Simulation summary

| compound | space group | case | method | remark | result |
|---|---|---|---|---|---|
| H-terminated Ge(100)-(2×1) (one H per dimer atom) | - | etch step (*Ge)2(*GeH)GeCl + HCl(g) → (*Ge)2GeCl2 + *GeH2 (HCl breaking the Ge-Ge dimer bond), in-plane cell area of 1.28 nm² | HSE06-D3(BJ)//r2SCAN+rVV10 with a ωB97M-V cluster correction | not checked against measurements | adsorption energy before reaction (negative if bound) -0.24 eV; reaction energy (from the separated reactants to the product) -0.12 eV |
| SiO2(101) (α-cristobalite, 4.9 single silanols/nm²) | - | band of the Si-O stretch of OH bonded to Ru and Si (one mode per cell) at the reacting site after the step O-Ru(C5H5)* + H2O → O-Ru(OH)* + CpH (earlier: RuCp2 binds at O-H and loses Cp as CpH), simulation cell of 1.6 nm² | GGA-PBEsol | such values missed their lab check in r2SCAN+rVV10; the product may have lower forms | harmonic wavenumber 823 cm-1 |
| hydroxylated α-Al2O3(0001), with 15.3 bridging OH per nm² | - | gain peak (mostly the O-H stretch of weakly hydrogen-bonded OH bonded to two Al) in the infrared difference spectrum (after less before, reacting groups only, field normal to the surface, 20 cm-1 line width) of the step O-SiMe3* + TiCl4 → O-TiCl3* + SiMe3Cl (earlier: SiMe3(NMe2) binds at O-H and loses NMe2 as HNMe2), 1.4 nm² cell | r2SCAN+rVV10 | such values missed their lab check in r2SCAN+rVV10; the product may have lower forms | harmonic wavenumber 3684 cm-1 |
| reaction Rh(cod)(Cp)* → Rh(cyclo[CCHCHCHCH])(cod)* + H* on Rh(211) precovered with 7.9 NH per nm² | - | 1.78 nm² cell, cod: 1,5-cyclooctadiene | rev-vdW-DF2 | this method missed its lab check on clean surfaces' barriers | activation barrier from the adsorbed reactant 0.97 eV; energy of the transition state relative to the gas-phase reactant -0.04 eV |
| IrSi | Pnma | interstitial Fe | r²SCAN | not checked against measurements | solution energy (against bulk Fe) 1.48 eV |
| AlH(CH3) adsorbate on Al/Ni-terminated NiAl(110) with a preadsorbed dmap density of 2.4 nm⁻² | - | 1.64 nm² cell, dmap: 1-dimethylamino-2-propoxide | rev-vdW-DF2 | the layer has a lower arrangement that the search missed | shortest bond from adsorbate Al to surface Ni 2.45 Å; shortest bond from adsorbate Al to surface Al 2.81 Å; shortest bond from adsorbate H to surface Ni 1.55 Å; Al-C bond length within the adsorbate 1.98 Å; C-H bond length within the adsorbate 1.10 Å; Al-H bond length within the adsorbate 1.93 Å |
| O vacancy with one H inside, in amorphous InSbO (cation ratio In:Sb = 5:1) | - | charge state -1, H bonded to In (1.76 Å), closest O 2.47 Å away from H | r²SCAN | a learned potential made the glass; this method's wavenumbers just missed their lab check | highest harmonic wavenumber of H 1618 cm-1; Bader charge of H -0.41 e |
| monoclinic HfO2 | P21/c | Sc on Hf's site next to interstitial Cu, net spin 0 μB at charge 0 and 1 μB at charge -1, in a metastable form at charge 0 | HSE | one charge is never the lowest (negative U); from an extrapolated curve; such values missed their lab check | relaxation energy (charge -1, from the geometry of charge 0) 1.01 eV; Huang Rhys factor (charge -1, from the geometry of charge 0) 29 |
| AuAl2 | Fm-3m | freestanding 1.1-nm-thick (100)-oriented thin film, 7 atomic planes, top and bottom surfaces terminated by aluminum | PBEsol on rescaled r2SCAN geometries | not checked against measurements | excess energy over the bulk crystal (0 K, surplus atoms referred to Al metal) 0.330 eV/atom; excess energy per nominal surface area (0 K, surplus atoms referred to Al metal) 1.62 J/m² |
| C | Fd-3m | Cd on C's site, net spin 3 μB at charge +1 and 2 μB at charge 0 | r²SCAN | such values missed their lab check | relaxation energy (charge +1, from the geometry of charge 0) 0.13 eV; Huang Rhys factor (charge +1, from the geometry of charge 0) 2.4; effective phonon energy (charge +1, along the +1/0 configuration coordinate) 55 meV; relaxation energy (charge 0, from the geometry of charge +1) 0.08 eV; Huang Rhys factor (charge 0, from the geometry of charge +1) 1.5; effective phonon energy (charge 0, along the +1/0 configuration coordinate) 52 meV |
| out-diffusion of H toward the Si-terminated hexagonal MoSi2(10-11) surface | - | subsurface (up to 2.15 Å deep) → surface, most stable site of each, for the weakest-bound H at 9.8 atoms/nm² (7/cell), others still adsorbed | r2SCAN+rVV10 on rescaled rev-vdW-DF2 geometries | not checked against measurements | overall barrier (without zero-point energy) 0.13 eV |
| SiH3N(CH3)2* → N(CH3)2* + SiH3* on the Ni/Si-terminated NiSi(111) surface with 0.6 iPr-dad nm⁻² preadsorbed | - | 1.54 nm² cell, iPr-dad: 1,4-diisopropyl-1,4-diazabutadiene | harmonic transition-state theory on RPBE//rev-vdW-DF2 | an adsorbed state may be short-lived; may be too fast, as any rise to the separated fragments isn't counted | log10 of the forward rate constant in s⁻¹ (200 °C) 13.0; log10 of the forward rate constant in s⁻¹ (300 °C) 13.0; log10 of the forward rate constant in s⁻¹ (400 °C) 13.0 |
| hydroxylated wz-ZnO(0001) with 5.6 bridging OH per nm² | - | reaction O-H* + Ta(NMe2)5 → O-Ta(NMe2)4* + HNMe2 (first ligand exchange), surface supercell of 1.08 nm² | transition-state theory on HSE06-D3(BJ)//r2SCAN+rVV10 | r2SCAN+rVV10 missed its lab check on barriers; the polar slab has an unscreened field; the products lie above the transition state | log10 of the rate constant of crossing the barrier in s⁻¹ (from the adsorbed state, 100 °C) 9.5; log10 of the rate constant of crossing the barrier in s⁻¹ (from the adsorbed state, 200 °C) 10.1; log10 of the rate constant of crossing the barrier in s⁻¹ (from the adsorbed state, 300 °C) 10.6; log10 of the rate constant of crossing the barrier in s⁻¹ (from the adsorbed state, 400 °C) 10.8 |
| SiO2 film on (11-20)-oriented 4H-SiC | - | Si atom (bonded to 3 O at 1.61 to 1.63 Å and 1 Si at 2.49 Å; 1.4 Å from the defect's centre; 4.6 Å into the amorphous SiO2 from the interface) at an O vacancy (charge 0; 3.9 Å into the amorphous SiO2 from the interface) in a stack | r2SCAN ΔSCF on HSE06 geometries | atoms' shifts narrowly missed their lab check; one small model of the interface; the frozen core made Si's shifts 12% too large in test molecules; includes this model's interface dipole | core-level Si 2p binding-energy shift (relative to the mean line inside the 4H-SiC without the defect) 1.89 eV |
| Ru | P63/mmc | Cl-H pair (Cl off-centre on a vacant Ru site and interstitial H), 96-site supercell, 2.13 Å apart, sharing no host neighbours, Cl beside 3 Ru, H beside 3 Ru | r²SCAN | - | shortest H-Ru distance 1.77 Å |
| interstitial O near the interface of Al2O3 on cation-terminated In0.5Ga0.5As(001) | - | 3.0 Å into the In0.5Ga0.5As from interface 2, the lower cation-terminated (001) face of In0.5Ga0.5As against Al2O3, bonded to 1 As + 1 Ga at charge 0, bonded to 2 Al + 1 Ga at charge -2, Fermi level at the VBM of In0.5Ga0.5As, against O2 molecules | HSE | one site in one model; its depth differs with its charge; not checked against measurements | formation energy (charge -2) 0.51 eV |
| c-In2O3 | - | Ga_In-N_O pair, charge +3, spin 1, on the In site with 6 O at a mean 2.19 Å, about C1 symmetry, nucleus: O with 1 N at 1.25 Å and 2 In at 2.44 to 2.48 Å, 1.25 Å from the atom with the most spin | HSE | the ground state is unsure | isotropic ¹⁷O hyperfine coupling a -28.2 MHz; axial ¹⁷O hyperfine coupling b (A∥ = a + 2b) 28.2 MHz; quadrupole coupling eQVzz/h of ¹⁷O -6.91 MHz; field-gradient asymmetry η 0.21; net spin on the atom (in its Voronoi cell) 0.615 electrons; net s spin on the atom (in its PAW sphere) 0.010 electrons |
| gas-phase dissociative electron attachment e⁻ + Ti(NMe2)(OH)3 → Ti(NMe2)(OH)2⁻ + OH | - | - | CCSD(T)//ωB97X-D3(BJ) | not checked against measurements; a ground state's spin is unsure | thermochemical threshold energy at 0 K 4.50 eV |
| rutile GeO2 | - | Al_Ge-Al_Ge pair, charge 0, spin 1, about Cs symmetry, nucleus: Al with 6 O at 1.82 to 1.98 Å, part of the defect, 1.98 Å from the atom with the most spin | PBEsol on HSE06 geometries | not a gapped ground state in this method; the isotropic part lacks core polarization | isotropic ²⁷Al hyperfine coupling a -10.2 MHz; axial ²⁷Al hyperfine coupling b (A∥ = a + 2b) -0.19 MHz |
| 2H-MoS2 | - | Br_S | DD-RSH-CAM | this method missed its lab check | transition level below conduction band (+1/0) 0.52 eV |
| indium zinc oxide (amorphous, 5 In per 1 Zn) | - | O atom (bonded to 4 In; 3.81 Å from the defect) at an O vacancy (charge +2; the missing O was bonded to 2 In and 1 Zn; nearest metals Zn at 2.3 Å, In at 2.5 Å, In at 2.9 Å, Zn at 3.2 Å and In at 3.2 Å) | r²SCAN | such values missed their lab check; a learned potential made the glass | quadrupole coupling C_Q of ¹⁷O 4.24 MHz; field-gradient asymmetry η 0.46 |
| Hf(OH)F3 + H2O → Hf(OH)2F2 + HF (gas-phase protonolysis) | - | - | collision-limit rate theory on r2SCAN-D4//ωB97X-D3(BJ) | the same calculation in ωB97M-V missed its lab check on rates; no saddle was found, and the real rate may be far lower | log10 of an upper bound on the rate constant in cm³ molecule⁻¹ s⁻¹ (100 °C, high-pressure limit) -16.1; log10 of an upper bound on the rate constant in cm³ molecule⁻¹ s⁻¹ (200 °C, high-pressure limit) -14.5; log10 of an upper bound on the rate constant in cm³ molecule⁻¹ s⁻¹ (300 °C, high-pressure limit) -13.5; log10 of an upper bound on the rate constant in cm³ molecule⁻¹ s⁻¹ (400 °C, high-pressure limit) -12.7 |
| antipolar orthorhombic (Pbca) HfO2 with Mg on 6.25% of the cation sites and compensating vacancies on 3.12% of the O sites | - | clamped to the polar phase's (111) plane at -2% biaxial strain, in its own lowest orientation, one quasi-random Hf30Mg2O62 cell | HSE06 on r2SCAN+rVV10 geometries | not checked against measurements | highest filled level relative to the polar Pca21 film's (aligned at the anions) -0.11 eV; lowest empty level relative to the polar Pca21 film's (aligned at the anions) 0.02 eV |
| non-crystalline Al2O3 layer over a non-crystalline InGa3Zn2O8 underlayer | - | Zn atom (bonded to 3 O at 1.82 to 1.99 Å; 2.8 Å from the defect's centre; 0.2 Å into the amorphous InGa3Zn2O8 from the interface) at an O vacancy (charge +2; 0.2 Å into the amorphous InGa3Zn2O8 from the interface) in a stack | HSE | one small model of the interface; includes a wider rearrangement of the stack | intrinsic-atomic-orbital (IAO) charge of Zn (ground state) 1.53 e |
| near-interface O vacancy in Al2SiO5/GaN(0001) | - | 0.8 Å into the amorphous Al2SiO5 from interface 1, the Ga face, (0001), of GaN against Al2SiO5, total charge 0, reaction: the O vacancy + H2 → 2 H on its cations | HISS | one path at one site in one model; the reactants have a lower arrangement; not checked against measurements | energy of the initial state relative to the neutral site alone and H2 in the gas 1.04 eV |
| clean Cu2O(111) slab | - | C atom (bonded to H, O and 2 C) of intact adsorbed iPrOH, θ = 0.81 nm⁻² | r2SCAN+rVV10 | another termination may be more stable; the surface is metastable, as it has a lower form; includes a rearrangement of the slab | bond length C-H 1.10 Å; bond length C-O 1.46 Å; bond length C-C 1.51 Å; height above the adsorbate-free surface's top heavy atom 2.4 Å |
| reaction Mo((CH3)3CNH2)((CH3)3CN)(NH)* → Mo((CH3)3CN)(NH)* + (CH3)3CNH2* on Mo/N-terminated β-Mo2N(001) | - | - | harmonic transition-state theory on optB88-vdW//rev-vdW-DF2 | the same calculation in rev-vdW-DF2 missed its lab check on barriers; the program warned about an electronic state | log10 of the backward rate constant in s⁻¹ (300 °C, per site at unit coverages) 4.5 |
| HfZrO4 | Pc | N_O-Y_Zr pair, polar orthorhombic phase, Hf and Zr in alternate (001) planes, charge 0, at a 3-fold site of O, C1 symmetry, local vibrational mode: the only one | HSE06 at r2SCAN's lattice | its lab check passed, but had no case like this; may lie within the host's longitudinal optical band | harmonic wavenumber 868 cm-1 |
| N vacancy in the near-interface region of SiO2 on polar-face Al0.25Ga0.75N | - | 0.7 Å into the Al0.25Ga0.75N from interface 2, the N face, (000-1), of Al0.25Ga0.75N against SiO2, at a site bonded to 1 Al + 2 Ga + 1 Si | r²SCAN | one site in one model; the defect moves or rebonds away from this site; includes a wider rearrangement of the stack; its rebonding leaves an atom further out short of a bond; the same calculation in HSE06 missed its lab check | effective correlation energy U (charge +2) -1.29 eV; effective correlation energy U (charge +1) 2.85 eV |
| SiC | F-43m | under hydrostatic tension | RPBE | not checked against measurements | ideal hydrostatic tensile strength (first peak of the true stress) 35.3 GPa; engineering mean linear strain at the peak stress 16 % |
| gas-phase abstraction Ni(Me-amd)2 + CH3 → Ni(CH3NC(CH2)NCH3)(Me-amd) + CH4 | - | Me-amd: N,N'-dimethylacetamidinate | ωB97X-D3(BJ) | - | activation entropy at 298 K and 1 bar (from separated reactants, doublet path) -139.0 J/(mol K); zero-point contribution to the activation enthalpy (from separated reactants, doublet path) -2.0 kJ/mol |
| clean TiN(100) slab | - | C atom (bonded to H and 2 C, and to Ti of the surface; one of 2 alike) of intact adsorbed CoCp(CO)2, θ = 0.86 nm⁻² | RPBE ΔSCF on r2SCAN+rVV10 geometries | not checked against measurements; partly dissociated, with a bond stretched by over 18% | core-level C 1s binding-energy shift (relative to C bonded to H, 2 C and Co in gaseous CoCp(CO)2, after adding the adsorbate-free surface's work function) -3.89 eV |